Simulation summary

* Mo (Im-3m), Al-P pair (Al on Mo's site and P on Mo's site), 108-site supercell, 3.23 Å apart, on lattice sites 3.15 Å apart, sharing 4 host neighbours: PBEsol on rescaled r²SCAN geometries (remark: the same calculation in r2SCAN missed its lab check on indium's pairs in Cu and Ag) binding energy Eb (positive values indicate an attractive interaction) -0.127 eV
* Ru (#194), F-N complex (off-center substitutional F at the Ru site, interstitial N), 96-site cell, pair separation 2.42 Å, no common host neighbours, F with 3 and N with 5 Ru neighbours: PBEsol on rescaled r²SCAN geometries (remark: not checked against measurements; may include binding to the vacancy beside F; the interaction reaches far, so further shells and periodic images may matter) binding energy Eb (positive values indicate an attractive interaction) 1.302 eV